Calculated properties

According to TASK, an O vacancy near the interface of a-HfO2 on ML WS2 (3.2 Å into the amorphous HfO2 from interface 1, at a site bonded to 3 Hf) (remark: one site in one model; shallow levels aren't counted; a lower structure may be missing) has a stable charge state with the Fermi level at the VBM of monolayer WS2 of 2 e and a q_stable (EF = E_CBM of monolayer WS2) of 1 e.